Cu₅Ca (space group P6/mmm) by LDA => density of states within about 0.4 eV of the Fermi energy 0.399 states/eV per atom
CuMg₆Sb (space group Amm2), neutral Cu-on-Sb antisite, 32-atom cell, from the pure elements by PET-OMAD-S (machine-learned potential) => formation energy E_f 0.91 eV
Ga₂AlP₃(100) surface (space group Cmc2₁), 11.6 Å film by PBE0@PBE => ionization potential 6.33 eV
CoNi6 (space group C2/m), (100) surface, 5.0 Å film by GGA-PBEsol => average nearest-neighbour interatomic distance 2.383 angstrom, geometric slab thickness excluding atomic radii 4.036 angstrom, shortest interatomic distance 2.360 angstrom
MoWS₃Te (space group Pmn2₁), 2D slab, 2 layers by MACE-MPA-0+D3(BJ) (machine-learned potential) => energy of cleavage 0.52 J/m^2
ordered Cd₀.₅Zn₀.₅Se (space group P3m1) by SevenNet-0+D3(BJ) (machine-learned potential) => volume per atom 25.6 Å³ per atom
Al₂B₄P₃N₃ (space group C2) by r²SCAN => volume per atom 10.5 Å³ per atom
Ga₂InP₃(100) surface (space group I4̄m2), 5.9 Å film by LDA (remark: doubtful: it includes the strain energy of another functional's geometry) => surface energy γ 0.95 J/m^2
GaInSeTe (space group R3m), 2D slab, 2 layers by MACE-MPA-0+D3(BJ) (machine-learned potential) => energy of cleavage 0.40 J/m^2
ordered GaP₀.₅Sb₀.₅, film with its surfaces parallel to the (112̄0) planes, about 8 Å thick ({110} on the underlying cubic axes) by LDA => ionization potential 5.04 eV
CuSn₂CaO₄ (space group P4mm) by r2SCAN+D3(BJ) => length of lattice vector a 3.854 angstrom, c-axis length 7.788 angstrom, crystallographic density Dx 5.813 g cm⁻³, average nearest-neighbour interatomic distance 2.101 angstrom, avg. distance from Ca to its 4 NNs 2.259 angstrom
ZnHgSSe (space group R3m) by Stillinger-Weber (force field) => Voigt–Reuss–Hill shear modulus 28.27 GPa, Hill Young's modulus EH 74.82 GPa, C11 110.9 GPa, C12 51.20 GPa, C13 48.57 GPa, C33 117.2 GPa
Al₂ScInO₆(001) surface (space group P2₁/c), 7.7 Å film by r²SCAN => conduction band minimum below the vacuum level 4.05 eV
infinite-layer CuCaO₂, neutral vacant Cu site, 32-atom cell, from the pure elements by LDA (remark: doubtful) => formation energy E_f 1.72 eV
Ga₂FeMnF₁₀ (space group C2/m) by GGA-PBE => largest on-site spin moment 4.066 μ_B
ordered AlAs₀.₅Sb₀.₅(112̄0) surface (space group R3m), 10.5 Å film by r²SCAN => ionization potential 5.21 eV
GeSc₂Te₄(100) surface (space group I4̄m2), 8.7 Å film by GGA-PBEsol => surface energy γ 0.36 J/m^2
chalcopyrite lithium indium telluride(110) surface, 11.5 Å film by PET-OMat-S (machine-learned potential) => surface energy γ 0.28 J/m^2
hexagonal La2O3 (space group P-3m1), neutral La interstitial, 30-atom cell by RPBE (remark: doubtful: the moment doesn't fit the electron count, so bands are partly filled on this k-mesh) => total spin moment ms of the cell 0.624 μ_B, largest on-site spin moment 0.148 μ_B
Sn₂Ti₃Sb₂(001) surface (space group C2/m), 5.4 Å film by GGA-PBEsol => average nearest-neighbour interatomic distance 2.741 angstrom, geometric slab thickness excluding atomic radii 3.584 angstrom, shortest interatomic distance 2.731 angstrom
HgCdBeSe₃ (space group P3m1) by LDA (remark: doubtful: it includes the strain energy of another functional's geometry) => formation energy per atom -0.40 eV atom⁻¹
marcasite-type copper diselenide(010) surface, 6.1 Å film by PET-OMat-S (machine-learned potential) => surface energy γ 0.08 J/m^2
NiCoFe₂B₄ (space group Pm), neutral vacant Co site, 32-atom cell, from the pure elements by PET-OMat-S (machine-learned potential) => formation energy E_f 1.79 eV
AlAs, (001) film, about 8 Å thick, with Ga for the outermost Al by PW91 => E_vac − EF 4.78 eV
ordered Hf₀.₅Zr₀.₅N(112̄0) surface (space group P6̄m2), 6.3 Å film by GGA-PBE => E_vac − EF 3.83 eV
Ti₄LiKO₈ (space group F4̄3m), neutral vacant O site (3-fold site), 28-atom cell by GGA-PBE => density of states within about 0.4 eV of the Fermi energy 0.514 states/eV per atom
SnNaP(112̄0) surface (space group P6₃mc), 5.9 Å film by r²SCAN => conduction band minimum below the vacuum level 3.16 eV
ordered W₀.₅Mo₀.₅Si₂, film with its surfaces parallel to the (100) planes, about 8 Å thick ({001} on the underlying tetragonal axes), with As for the outermost Si by GGA-PBE => E_vac − EF 4.72 eV
ordered Sc₀.₂₅Al₀.₇₅N (space group Cm), Hf substituting for Sc (site 2 of 2), 1 in 4 by GGA-PBE => length of lattice vector a 21.21 angstrom, lattice parameter b 3.229 angstrom, c-axis length 5.635 angstrom, mean distance between the dopant and its 4 nearest neighbours 2.068 angstrom, volume change per atom 0.642 %
zirconium germanate (space group I4̄m2), Nb substituting for Zr, 1 in 5 by HSEsol => calculated largest energy gap near the Fermi level 3.850 eV, calculated HOMO-LUMO gap 0.849 eV, total spin moment ms of the cell 0.987 μ_B, largest on-site spin moment 0.768 μ_B
Pb5S4Se (space group R-3m), (11-20) surface, 6.3 Å film by GGA-PBEsol => average nearest-neighbour interatomic distance 2.756 angstrom, geometric slab thickness excluding atomic radii 4.167 angstrom, shortest interatomic distance 2.646 angstrom
Ni₆ScC₂TeS (space group Pm) by PET-OMat-S (machine-learned potential) => formation energy per atom -0.10 eV atom⁻¹